First-principles data

- baddeleyite-type hafnium(IV) oxide, S–Ti defect pair (S_O–Ti_Hf), charge -2, spin 1, on the O site with 3 Hf at a mean 2.08 Å, about C1 symmetry, nucleus: Ti with 6 O at 2.16 to 2.31 Å and 1 S at 2.33 Å, part of the defect and with the most spin: r²SCAN on HSE06 geometries (remark: not checked against measurements) C_Q(⁴⁷Ti) -34.2 MHz